Computed values

Crystal; System; Functional; Remark; Lower limit of the log10 uptake rate ratio (bare Si to dried SiO₂) at 400 °C; Lower limit of the log10 uptake rate ratio (bare Si to dried SiO₂) at 500 °C; Lower limit of the log10 uptake rate ratio (bare Si to dried SiO₂) at 600 °C; Upper bound on log₁₀[r_uptake(bare Si)/r_uptake(dried SiO₂)] at T = 400 °C; Upper bound on log₁₀[r_uptake(bare Si)/r_uptake(dried SiO₂)] at T = 500 °C; Upper bound on log₁₀[r_uptake(bare Si)/r_uptake(dried SiO₂)] at T = 600 °C
bare Si(100), with buckled dimers (p(2×2)) versus dried amorphous SiO2, with strained, exposed Si and 1.4 free OH per nm²; initial uptake of GeCl4 with no inhibitor, precursor at 10 Pa; transition-state theory on rev-vdW-DF2//r2SCAN+rVV10 (no better than guessing on published processes); "this method missed its lab check on sticking probabilities; first steps on ideal surfaces, not a film's selectivity; one patch of a glass that a learned potential made; the limits are for a further step that takes 1 s or no time; the slab has a lower form; this approach missed its lab check on selectivity; uptake on bare Si may be too low"; 3.6; 3.2; 3.0; 7.4; 6.6; 5.9